Calculated properties

## cubic indium monoarsenide (space group F-43m, cubic), Sn-for-As substitution, charge state +1, 2 unpaired electrons
DFT (r2SCAN) results
remark: rough, as its electronic state depends on the k-points; the host's gap nearly or wholly closes in this functional; sensitive to a small gap between the defect's levels
on-site force constant of Sn along the softest direction: 6.2 eV/Å²
intermediate principal value of the onsite force-constant tensor Φ_ii of the tin atom: 6.2 eV/Å²
maximum principal value of the onsite force-constant tensor Φ_ii of the tin atom: 9.3 eV/Å²